CaPdAl$_3$ (Pnma, No. 62)
functional: r²SCAN
V/N: 19.3 Å³/atom